Simulation summary

Compound; Symmetry; Case; Theory; Remark; Result
the gas-phase reaction Al(N(CH3)2)F2 → AlF2 + N(CH3)2; -; -; r2SCAN-D4//PBE0-D3(BJ); not checked against measurements; reaction enthalpy at 298 K 360.4 kJ mol⁻¹
Cd diffusion along the Σ5 (310)[001] symmetric tilt grain boundary in fcc Cu; -; -; RPBE; the same calculation in r2SCAN missed its lab check; sum of migration energy along [1-30] and any defect formation energy 1.49 eV
butanal adsorbed on amorphous SiO2 with 4.1 Si-CH3 per nm²; -; coverage 0.69 per nm², reacted: C5H11O (with CH3 from the surface, on Si); rev-vdW-DF2//r2SCAN+rVV10; "not checked against measurements; one small patch, and a learned potential made the glass; other products may be lower"; reaction energy for chemisorption from the gas, with reaction at the surface (negative = exothermic) -1.82 eV
ε-Cu3Sn; No. 59; (001) surface on top, current in-plane and orthogonal to [100], single-crystal, purely diffuse surfaces, a the shorter of the a and b axes; r2SCAN + a Boltzmann size-effect model; "not checked against measurements; its bulk resistivity comes from a calculation that missed its lab check"; "295 K resistivity of a square nanowire, 5 nm × 5 nm cross-section 22.9 micro-ohm cm; 295 K resistivity of a square nanowire, 10 nm × 10 nm cross-section 14.6 micro-ohm cm; 295 K resistivity of a square nanowire, 20 nm × 20 nm cross-section 10.3 micro-ohm cm"
the reaction CH3N* → CH2N* + H* on Si-terminated PtSi(011) (axes b < a < c); -; -; optB88-vdW//rev-vdW-DF2; "not checked against measurements; the surface itself rearranges"; energy change of the surface reaction, each species adsorbed on its own -0.34 eV
dimer-reconstructed Si(100)-(2×1) surface with each dimer atom capped by one Cl; -; "etch step (*Si)SiCl3 + HCl(g) → *SiH + SiCl4(g) (HCl breaking the last Si-Si back bond; once the site has reacted with 2 HCl), A = 1.18 nm² per surface cell"; HSE06-D3(BJ)//r2SCAN+rVV10; "not checked against measurements; includes the strain of a crowded layer; other bonds change too"; "reaction energy from the separated reactants to the separated products -1.26 eV; energy of reaction from the isolated reactants to the adsorbed products, without desorption -1.78 eV; product desorption energy 0.52 eV"
TiN(111), with a full layer of O in the places of the next N, and H on one O in three; -; reaction O-H* + MoO2Br2 → O-MoOBr2(OH)*, 0.93 nm² cell, gas at 10 Pa; transition-state theory on rev-vdW-DF2//r2SCAN+rVV10; "this method missed its lab check on sticking probabilities; crowded by its periodic images; the adsorbed molecule is an ion; the product can fall back, so it assumes a further step that takes 1 s"; "log10(r_net / s⁻¹) per site at 150 °C, competing reactions neglected -1.8; log10(r_net / s⁻¹) per site at 250 °C, competing reactions neglected -4.1; log10(r_net / s⁻¹) per site at 350 °C, competing reactions neglected -5.6; log10(r_net / s⁻¹) per site at 450 °C, competing reactions neglected -6.7"
TiSi; Pnma; Ti-Si divacancy; DFT (r2SCAN); "not checked against measurements; uses lower magnetic states in which it wasn't relaxed"; "ΔV_m along a -2.8 Å^3; harmonic transition state theory (hTST) attempt frequency for jumps along a 530 THz; magnitude of the unstable-mode frequency at the saddle point along the a direction 4.9 THz"
gaseous (3-aminopropyl)triethoxysilane (APTES); -; C atom (bonded to 2 H, N and C), molecule in isolation; r2SCAN ΔSCF on r2SCAN+rVV10 geometries; -; "binding energy E_b of the carbon 1s level with respect to the vacuum level on a scale anchored to one measured peak 290.94 eV; carbon 1s core-electron binding energy shift (ΔCEBE) from C bonded to 4 H in gaseous CH4 0.10 eV; initial-state term of ΔE_B(C 1s) relative to C attached to 4 H in CH4 gas 0.94 eV; final-state contribution to the C 1s core-level shift relative to C bonded to 4 H in gas-phase CH4 -0.84 eV"
single gas-phase pair of neutral Ba and Ta atoms; -; lowest electronic state found, unrestricted calculation; scalar-relativistic MP2; unlike r2SCAN's; "net number of unpaired spins at a separation of 1.3 Å 1; net number of unpaired spins at a separation of 1.8 Å 1"
amorphous In-Zn-O with In:Zn = 2:1; -; "O atom (bonded to 1 In and 2 Zn; 2.81 Å from the defect) at an O vacancy (charge +2; the missing O was bonded to 3 In and 1 Zn; nearest metals Zn at 1.9 Å, In at 2.3 Å, In at 2.6 Å, In at 2.7 Å and In at 3.2 Å)"; HSE06 on r2SCAN geometries; "such values missed their lab check; a learned potential made the glass"; ¹⁷O QCC (C_Q) 6.12 MHz
gas-phase dissociation Si(vinyl)Cl⁻ → Si(vinyl) + Cl⁻; -; -; ωB97M-V//ωB97X-D3(BJ); not checked against measurements; dissociation energy at 0 K 2.03 eV
CCHCHCC on Ru(10-11); -; -; rev-vdW-DF2; this method missed its lab check; E_form using CH4 gas and H2 gas as references 4.46 eV
gaseous ZnBr⁻; -; singlet, anion of: zinc monobromide; ωB97X-D3(BJ); -; "stockholder (Hirshfeld) charge on Zn -0.33 e; stockholder (Hirshfeld) charge on Br -0.67 e"
clean Pt(111) surface after uptake of 3.7 O atoms/nm²; -; removal of one surface atom as PtO2(g), A = 0.80 nm² per surface cell; r2SCAN+rVV10; "not checked against measurements; an upper bound"; E_removal (easiest site found, any ligands from the surface) 5.64 eV
tetragonal (P42/nmc) HfO2 with Be on 3.12% of the cation sites and compensating vacancies on 1.56% of the O sites; -; clamped to the polar phase's (001) plane at 0% biaxial strain, in its own lowest orientation, one quasi-random Hf31BeO63 cell; r2SCAN+rVV10; the tetragonal cell is distorted, and is tetragonal only on average; "average volume per cation 33.20 Å^3; average biaxial film stress σ_f (compressive negative) 1.2 GPa"